First-principles data

With r2SCAN meta-GGA, we obtain for ordered Ga0.25Al0.75N [R-3m] (-3% equibiaxial strain in (0001)) a (0001) out-of-plane strain of 0.611 %. With HSE06 hybrid DFT, we obtain for Ce2N2Se [P-3m1] (-2% equibiaxial strain in (0001)) a (0001) out-of-plane strain of 1.573 %. Calculations on ordered Hf0.5Zr0.5STe [P-3m1] (+1% equibiaxial strain in (0001)) with r²SCAN+rVV10 yield a (0001) out-of-plane strain of -0.494 %. With r2SCAN meta-GGA, we obtain for HfK2H6 [P-62m] (+0.5% equibiaxial strain in (0001)) a (0001) out-of-plane strain of -0.094 %. With HSE06+D3, we obtain for HfSeH2 [R-3m] (-3% equibiaxial strain in (0001)) a (0001) out-of-plane strain of 1.161 %. With r²SCAN+D3(BJ), we obtain for Bi2In2Se5 [P-3m1] (-4.5% equibiaxial strain in (0001)) a (0001) out-of-plane strain of 5.474 %. With HSE06 hybrid DFT, we obtain for ordered Rb0.5K2.5P [P3m1] (+0.75% equibiaxial strain in (0001)) a (0001) out-of-plane strain of -0.259 %. Calculations on MgCdZnO3 [P3m1] (-0.5% biaxial strain in the (0001) plane) with r2SCAN meta-GGA yield a (0001) out-of-plane strain of 0.386 %.